First-principles data

Q: What does r2SCAN+rVV10 give for C4O2N10 in P21/c?
A: The formation energy is 0.3 eV/atom.

Q: What does r2SCAN+U give for orthorhombic lanthanum titanium trioxide?
A: The bulk elastic modulus is 168 GPa.

Task: estimate the r2SCAN+D4 result for the (101) surface of Nd3GaC3 in Pmma (remark: perhaps lowered by a distortion).
Answer: surface energy σ 1.1 J/m^2

Q: What does r2SCAN+U give for hübnerite (manganese tungstate)?
A: The O₂ evolution overvoltage is 0.95 V, the ΔG(OH* → O*) is 2.18 eV, the free energy of adsorption ΔG_ads of OH is 1.19 eV and the absolute difference between 1.6 eV and the free energy change of the OH-to-O step is 0.58 eV.